First-principles data

According to DFT (LDA), polar orthorhombic (Pca21) Hf0.5Zr0.5O2 with Co on 6.25% of the cation sites and compensating vacancies on 3.12% of the O sites (unstressed, one Hf15Zr15Co2O62 SQS, uniform polarization inversion, polar → tetragonal → reversed polar) (remark: not checked against measurements; the tetragonal structure is distorted) has a ΔEsw (switching barrier) of 34.5 meV per formula unit and an energy of the polarization-reversed state with respect to the starting state, for a fixed dopant arrangement of 6.1 meV per formula unit.

According to PBEsol on r2SCAN geometries, the (0001) intrinsic stacking fault with ...ABABCACA... stacking in hexagonal beryllium oxide (BeO) (P63mc) (3% tensile strain normal to the plane, including the work done against the constant normal stress) has an electron potential-energy step across the fault, towards the cation face of -0.201 eV.

According to r2SCAN+rVV10//rev-vdW-DF2, H atom transfer from adsorbed SiH2F to the Si-terminated Mo3Si(110) surface, leaving SiHF* (remark: not checked against measurements) has a reaction energy at infinite separation of the adsorbed species of 0.05 eV.

At the LAK level, Si on Hf's site in a stack of monoclinic HfO2(010) between Mo(110) electrodes with 5.6 more O per nm² (3.1 Å from the electrode's outer plane at interface 1, in the monoclinic HfO2, at a site bonded to 7 O, 9.4×10¹³ per cm²) (remark: one site in one model; includes another atom's leaving its site; not checked against measurements) shows a defect formation energy at the Fermi level of the electrode, relative to Si and hcp Hf of 3.53 eV.

According to LAK ΔSCF on r2SCAN geometries, a Ga atom (neighbours O at 1.87, 1.88 and 1.92 Å; H at 1.54 Å; nearest metal In at 2.93 Å; 1.54 Å from the defect) at an O vacancy holding two H (charge 0; as two H on metals; the missing O was bonded to 1 In and 2 Ga; nearest metals Ga at 1.9 Å, In at 2.4 Å, In at 3.1 Å, Ga at 3.3 Å and Ga at 3.4 Å) in amorphous oxide of In and Ga in the atomic ratio 1:2 (remark: not checked against measurements; a learned potential made the glass; includes a lasting rearrangement of the glass) has a Ga 2p core-level binding energy shift relative to the Ga average in the defect-free film of -0.34 eV.

At the PBEsol on HSE06 geometries level, an aluminum self-interstitial in α-alumina (R-3c) (charge +2, spin 1/2, about C3 symmetry, nucleus: Al with 3 O at 1.77 Å and 1 Al at 2.25 Å, with the most spin) (remark: this charge is never the stable one) shows a ²⁷Al quadrupolar coupling constant of -15.3 MHz and a N↑ − N↓ in the atom's Voronoi cell of 0.314 electrons.

At the LAK + Boltzmann transport with a constant mean free path level, YPt2Sn (P63/mmc) (r2SCAN structure) (remark: not checked against measurements) shows a transverse orbital magnetoresistance Δρ/ρ at Bλ = 100 T nm (averaged over three axes) of 1.3 %, a transverse orbital magnetoresistance Δρ/ρ at Bλ = 1000 T nm (averaged over three axes) of 34 %, a longitudinal orbital MR ratio [ρ(B) − ρ(0)]/ρ(0) at Bℓ = 100 T nm, three-axis mean of 0.92 % and a longitudinal orbital MR ratio [ρ(B) − ρ(0)]/ρ(0) at Bℓ = 1000 T nm, three-axis mean of 25 %.

According to transition-state theory on optB88-vdW//r2SCAN+rVV10, the reaction OH* + Hacac → acac* + H2O (Hacac = acetylacetone (enol)) on disordered RuO2 layer on Ru(0001), with 3.8 OH per nm² (a model of ruthenium's native oxide) (1.57 nm² periodic slab, gas held at 10 Pa) (remark: r2SCAN+rVV10 missed its lab check on sticking probabilities; an unconfirmed saddle; its electronic state is in doubt; one patch of a glass that a learned potential made; with estimated vibrations) has a log10 of net reaction events per site per second at 150 °C, disregarding competing reactions of 3.3, a log10 of net reaction events per site per second at 250 °C, disregarding competing reactions of 2.4, a log10 of net reaction events per site per second at 350 °C, disregarding competing reactions of 1.8 and a log10 of net reaction events per site per second at 450 °C, disregarding competing reactions of 1.3.

At the PBE0-D3(BJ)//ωB97X-D3(BJ) level, the gas-phase dissociative ionization e⁻ + BMe2(OMe) → BMe(OMe)⁺ + CH3 + 2 e⁻ (remark: not checked against measurements) shows a thermochemical threshold at 0 K of 10.04 eV.

According to r2SCAN + SOC, orthorhombic molybdenum borocarbide (Mo2BC) (Cmcm) (DFT-r2SCAN optimised structure, c0 < a0 < b0) (remark: the lattice has imaginary phonons at 295 K in one or more functionals) has an average Fermi velocity of 5.35 ×10⁵ m/s.

At the r2SCAN on r2SCAN+rVV10 geometries level, an isolated TiO2(100) slab of 8 cation layers cleaved from bulk anatase (I41/amd) (4 × (NH in place of O) per 72 Å² on each face, 2×1 supercell) (remark: not checked against measurements) shows a γ_surf (mean of both faces, relative to the crystal and free NH3 and H2O at 0 K) of 1.64 J/m2 and a ΔE per O → NH substitution vs. the bare slab (NH3 in, H2O out, negative if favorable) of 0.961 eV.

According to B2GP-PLYP-D3(BJ)//ωB97X-D3(BJ), the gas-phase dissociative ionization e⁻ + Fe(allyl)2 → Fe(allyl)⁺ + allyl + 2 e⁻ (remark: not checked against measurements; a ground state's spin is unsure) has a thermochemical threshold at 0 K of 9.93 eV.

At the r2SCAN + a Boltzmann-Landauer line model level, a polycrystalline L12 Al3Sc interconnect line with no liner (trench twice as deep as wide, 295 K, diffuse walls, grains as long as the conductor is wide) (remark: not checked against measurements; some of the line model's inputs missed their lab checks; the grain boundaries' resistance may depend on the cell) shows a resistivity added by grain-boundary scattering (10 nm wide trench) of 18.6 μΩ cm and a resistivity added by grain-boundary scattering (20 nm wide trench) of 9.30 μΩ cm.

According to r2SCAN-D4//ωB97X-D3(BJ), dissociative electron ionisation of an isolated TaO(OH)2 molecule giving neutral Ta(OH)2, O⁺ and 2 outgoing electrons (remark: not checked against measurements; a ground state's spin is unsure) has a thermochemical threshold at 0 K of 21.75 eV.

According to DFT-HSE06, wurtzite ZnO with uncompensated vacancies on 4.17% of the O sites (stress-free, Zn48O46 cell) (remark: not checked against measurements) has a piezoelectrically stiffened longitudinal sound velocity along the c axis of 6.10 km s⁻¹.

According to DFT-PBEsol, substitutional tellurium in silicon (Si) (in the q = +2 charge state) has an on-site IFC of Te (isotropic) of 9.1 eV/Å².

At the rev-vdW-DF2 level, the band of the umbrella of CH3 bonded to N (6 modes per cell) at the reacting site after the step N-H* + Hf(NMe2)4 → N-Hf(NMe2)3* + HNMe2 on β-Si3N4(0001) with surface densities of 6.0 nm⁻² for NH2 and 6.0 nm⁻² for NH (1.5 nm² supercell) (remark: such values missed their lab check in r2SCAN+rVV10; the product may have lower forms) shows an intensity-weighted centroid of the harmonic frequencies of 1395 cm⁻¹.

At the HSE06 at r2SCAN's lattice level, a vacancy–hydrogen defect pair (V(Zn)–H(i)) in zinc oxide (ZnO) (charge -1, Cs symmetry, local vibrational mode: the 2nd highest of 5 found about its light atoms, a bend or wag of H across its bond to O) (remark: further local modes may be missing) shows a harmonic frequency of 895 cm⁻¹.

According to transition-state theory on r2SCAN+rVV10, the reaction C4H9S* → C4H8 + S* + H* at a full inhibitor layer of butanethiol (bound by BuSH + OH* → C4H9S* + H2O; 3.0 per nm²) on hydroxylated m-ZrO2(-111) with 4.5 bridging OH/nm² (1.33 nm² surface unit cell) (remark: this method missed its lab check on layers' densities and losses; with estimated vibrations) has a base-10 logarithm of the forward frequency factor in s⁻¹ at 250 °C of 13.2 and a log10 of the first-order rate constant of the forward reaction in s⁻¹ at 250 °C of -7.7.

At the PBE0-D3(BJ)//ωB97X-D3(BJ) level, the gas-phase ion-pair formation e⁻ + V(iPr)Cl3 → V(iPr)Cl2⁺ + Cl⁻ + e⁻ (remark: not checked against measurements) shows a thermochemical threshold at 0 K of 7.82 eV.

According to ωB97M-V//ωB97X-D3(BJ), the gas-phase unimolecular decomposition of the GeCl2Br cation to GeClBr + Cl⁺ (remark: not checked against measurements) has a D(0 K) of 6.58 eV.

At the r2SCAN-D4//ωB97X-D3(BJ) level, the gas-phase dissociative electron attachment e⁻ + SiMeBr2 → SiMeBr⁻ + Br (remark: not checked against measurements) shows a thermochemical threshold at 0 K of 1.84 eV.

According to LAK on r2SCAN geometries, an O atom (bonded to 2 In, 1 Ga and 1 Zn; 3.69 Å from the defect) at an O vacancy (charge 0; the missing O was bonded to 2 In and 1 Ga; nearest metals In at 1.4 Å, Ga at 1.7 Å, In at 2.2 Å, Ga at 3.7 Å and Ga at 3.7 Å) in amorphous-phase InGaZnO4 (remark: such values missed their lab check; a learned potential made the glass) has a ¹⁷O C_Q of 2.76 MHz.

According to r2SCAN+rVV10, wz-AlN:Zn,Ge with 12.5% Zn and 12.5% Ge as percentages of all cation sites (zero stress, one Al36Zn6Ge6N48 special quasirandom structure (SQS)) has an effective coordination number (ECN) of Al of 3.9, an average bond distance of Al to its bonded neighbors of 1.886 Å, an effective coordination number (ECN) of Ge of 3.9, an average bond distance of Ge to its bonded neighbors of 1.874 Å, an effective coordination number (ECN) of Zn of 3.9 and an average bond distance of Zn to its bonded neighbors of 2.013 Å.

At the r2SCAN+rVV10 level, a C atom (bonded to 2 H and 2 C; one of 2 alike) of intact adsorbed BuSH on (2×2)-O_hcp/Ru(0001) at θ_O = 0.25 (surface coverage 0.99 nm⁻²) shows a shortest C–H bond length of 1.09 Å, a length of the longest carbon–hydrogen bond of 1.10 Å, a shortest C–C bond length of 1.52 Å, a longest C–C bond length of 1.53 Å and a height relative to the topmost heavy atom of the surface before adsorption of 2.7 Å.

According to RPBE//rev-vdW-DF2, the reaction cyclo[C(CHCH2)CHCH(O)CHCHCH]* → cyclo[C(CCH2)CHCH(O)CHCHCH]* + H* on Mo(111) has an Ea from the adsorbed reactant of 0.84 eV.

At the r2SCAN+rVV10 level, pseudomorphic Mg on bare TiC(100) shows an equi-biaxial in-plane strain referenced to volume-matched fcc (100) (positive = tensile) of -3.5 %.

According to r2SCAN+rVV10, layered hexagonal (held flat) AlN with Gd on 4.17% of the cation sites (stress-free, one quasi-random Al46Gd2N48 cell) has a volume per cation site of 20.07 Å^3 and a c/a ratio of 1.266.

According to r2SCAN-D4//ωB97X-D3(BJ), the gas-phase dissociation MgMe(OH) → MgMe + OH (remark: not checked against measurements) has a BDE at 0 K of 4.54 eV.

At the r2SCAN+rVV10 level, Y,Ge-codoped t-Hf0.5Zr0.5O2 (P42/nmc) with 12.5% Y and 6.25% Ge on the cation sublattice and 3.12% of O sites vacant for charge compensation (zero stress, one Hf13Zr13Y4Ge2O62 special quasirandom structure (SQS)) (remark: not checked against measurements) shows a minimum pseudocubic lattice parameter of 5.085 Å, an intermediate-length cell edge in the pseudocubic setting of 5.117 Å and a longest pseudocubic lattice constant of 5.148 Å.

At the r2SCAN + T-matrix and Boltzmann transport level, P on N's site in BN (F-43m) (neutral) (remark: this method missed its lab check) shows a κL at 300 K with 1 × 10¹⁷ defects/cm³ of 814 W/m·K, a lattice thermal conductivity at 300 K for a defect concentration of 1 × 10¹⁸ cm⁻³ of 805 W/m·K, a κL at 300 K with 1 × 10¹⁹ defects/cm³ of 740 W/m·K, a κph (T = 300 K, N_def = 1 × 10²⁰ cm⁻³) of 514 W/m·K and a phonon heat conductivity for 1 × 10²¹ defects per cubic centimeter at 300 K of 249 W/m·K.

At the r2SCAN-D4//ωB97X-D3(BJ) level, the gas-phase insertion MoO2Cl2 + SiCl2 → MoO2(SiCl3)Cl (remark: the same calculation in ωB97M-V missed its lab check on transition metals' reaction enthalpies; a species has a lower, rearranged form) shows a ΔHr(T = 298 K) of -120.2 kJ mol⁻¹.